Task: estimate the DD-PBE0 result for chlorine substituting for oxygen in amorphous indium gallium oxide with In:Ga = 1:2 (O site originally coordinated by two Ga at 1.94 and 1.97 Å and one In at 2.19 Å) (remark: a learned potential made the glass; not checked against measurements; one site in one model).
Answer: ΔE for filling V_O with ½Cl$_2$ (q = +2 → +1, E$_F$ = E$_{CBM}$, negative if favorable) -1.70 eV

Task: estimate the HSE06 (relaxed in HSE06) result for the nitrogen-on-oxygen substitutional defect in amorphous indium-gallium-zinc oxide (In:Ga:Zn molar ratio of 1:4:1) (O site, originally CN = 3 with r(O–Ga) = 1.85, 1.91, 2.01 Å) (remark: a learned potential made the glass; not checked against measurements, and a related check on crystals missed; one site in one model; includes a lasting rearrangement of the glass).
Answer: ΔE for filling V_O with ½N$_2$ (q = 0 → -1, E$_F$ = E$_{CBM}$, negative if favorable) -0.60 eV and ΔE for filling V_O with ½N$_2$ (q = +2 → -1, E$_F$ = E$_{CBM}$, negative if favorable) -0.73 eV

Q: What does DD-PBE0 give for the chlorine-on-oxygen substitutional defect in amorphous indium-gallium-zinc oxide (In:Ga:Zn molar ratio of 4:1:1) (O site, original bond lengths Ga–O 2.00 Å, Zn–O 2.07 Å, In–O 2.27 and 2.30 Å) (remark: a learned potential made the glass; not checked against measurements; one site in one model)?
A: The ΔE for filling V_O with ½Cl$_2$ (q = +2 → +1, E$_F$ = E$_{CBM}$, negative if favorable) is -1.49 eV.

Task: estimate the r2SCAN result for fluorine substituting for oxygen in amorphous gallium zinc oxide with Ga:Zn = 1:2 (on a fourfold-coordinated O site with Zn neighbors at 1.95, 1.97, 2.00 and 2.02 Å in the defect-free host) (remark: a learned potential made the glass; not checked against measurements; one site in one model; includes a lasting rearrangement of the glass).
Answer: ΔE for filling V_O with ½F$_2$ (q = 0 → +1, E$_F$ = E$_{CBM}$, negative if favorable) -5.31 eV and ΔE for filling V_O with ½F$_2$ (q = +2 → +1, E$_F$ = E$_{CBM}$, negative if favorable) -5.27 eV